Simulation summary

Task: estimate the SevenNet-l3i5+D3(BJ) (machine-learned potential) result for Ga4TeSe3 (space group P3m1) (uniaxial strain ∥ [11-20]: +2.4%).
Answer: min. optical phonon freq. at Γ (imag. as negative) 14.13 cm^-1

Task: estimate the PET-OMat-S (machine-learned potential) result for CaMnAsBi (space group I4/mmm).
Answer: min. optical phonon freq. at Γ (imag. as negative) 39.68 cm^-1

Q: What does rev-vdW-DF2 give for YLuCl6 (space group C2) (remark: doubtful: the pseudopotential, basis or grid may have caused an error)?
A: The min. optical phonon freq. at Γ (imag. as negative) is -30.51 cm^-1.

Task: estimate the EAM (force field) result for purple plague (AuAl2) (uniaxial [001] strain of +1.6%, laterally clamped).
Answer: min. optical phonon freq. at Γ (imag. as negative) 159.1 cm^-1

Q: What does LDA give for CaF2-type cobalt disilicide (uniaxial strain ∥ [111]: +2.4%)?
A: The min. optical phonon freq. at Γ (imag. as negative) is 325.2 cm^-1.

Q: What does SevenNet-l3i5 (machine-learned potential) give for SnCSi2Se8 (space group P3m1)?
A: The min. optical phonon freq. at Γ (imag. as negative) is -72.90 cm^-1.

Task: estimate the PET-OMat-S (machine-learned potential) result for Fe3CdSn (space group R3m).
Answer: min. optical phonon freq. at Γ (imag. as negative) 67.25 cm^-1

Q: What does PBE+D3(BJ) give for CaSe2 (space group I4/mmm) (uniaxial strain ∥ [001]: +3%)?
A: The min. optical phonon freq. at Γ (imag. as negative) is 34.69 cm^-1.

Q: What does PBEsol give for SnWTe8 (space group P422) (in the unit cell of TiWTe8)?
A: The min. optical phonon freq. at Γ (imag. as negative) is -60.31 cm^-1.

Q: What does PBE give for CaF2-type nickel disilicide (under +0.75% shear between [001] and [110])?
A: The min. optical phonon freq. at Γ (imag. as negative) is 294.2 cm^-1.

Task: estimate the LDA result for hcp Ru (space group P63/mmc).
Answer: min. optical phonon freq. at Γ (imag. as negative) 201.4 cm^-1

Q: What does rigid-ion Morse (force field) give for anatase-type zirconium dioxide?
A: The min. optical phonon freq. at Γ (imag. as negative) is 193.9 cm^-1.

Task: estimate the PET-OMAD-S (machine-learned potential) result for a sheet of molybdenum diselenide (MoSe2).
Answer: min. optical phonon freq. at Γ (imag. as negative) 163.5 cm^-1

Task: estimate the PBEsol result for InC (space group P6_3/mmc).
Answer: min. optical phonon freq. at Γ (imag. as negative) 66.40 cm^-1

Q: What does rev-vdW-DF2 give for ZnSn3O4 (space group P4mm)?
A: The min. optical phonon freq. at Γ (imag. as negative) is 30.01 cm^-1.

Task: estimate the r²SCAN+rVV10+SOC result for LaIn2N3 (space group P-3m1).
Answer: min. optical phonon freq. at Γ (imag. as negative) 73.44 cm^-1